Calculated properties

GeV2MoO10 in P21 by r²SCAN+U → computed Eg (Li-filled) 1.50 eV